First-principles data

Y3Rh2Pd in P4/mmm / DFT-r2SCAN / field gradient Vzz (Rh): 0.93 ×10²¹ V/m² / field gradient's asymmetry (Rh): 0.00 / field gradient Vzz (Pd): -0.78 ×10²¹ V/m² / field gradient's asymmetry (Pd): 0.00 / quadrupole coupling size (Pd): 12.4 MHz / highest NQR line (Pd): 3.72 MHz